First-principles data

* GaAlCd2Ti2Hf2 in Pmm2, orthorhombic: PBEsol enthalpy of formation -0.2 eV/atom
* SnAlCo4Zr4 in C2/m, monoclinic: r2SCAN-L (remark: doubtful: it includes the strain energy of another functional's geometry) enthalpy of formation -0.4 eV/atom
* TaTiSTe3 in P3m1, trigonal: MS-PBEl (remark: doubtful: it includes the strain energy of another functional's geometry) enthalpy of formation -0.6 eV/atom
* Pb3HgS3Se in Pmmm, orthorhombic: PBEsol enthalpy of formation -0.4 eV/atom
* FeYC2 in Cc, monoclinic: PET-OMat-S (machine-learned potential) enthalpy of formation -0.3 eV/atom
* CaSi4O4 in I41/amd: r2SCAN (remark: doubtful: two programs disagree under PBEsol) enthalpy of formation -1.3 eV/atom
* Ni2Co3IrRu2 in Pmmm, orthorhombic: PBEsol enthalpy of formation 0.1 eV/atom
* CoCaSb2 in P4/nmm, tetragonal: PBEsol enthalpy of formation -0.5 eV/atom
* CdPb4Se5 in R-3m, rhombohedral: WC (remark: doubtful: it includes the strain energy of another functional's geometry) enthalpy of formation -0.6 eV/atom
* Ti2WAl2 in C2/m: rMS-RPBEl (remark: doubtful: it includes the strain energy of another functional's geometry) enthalpy of formation -0.2 eV/atom
* sillenite ZrBi12O20: MACE-MPA-0 (machine-learned potential) enthalpy of formation -1.5 eV/atom
* In3AlP2Sb2 in Amm2: r2SCAN enthalpy of formation -0.3 eV/atom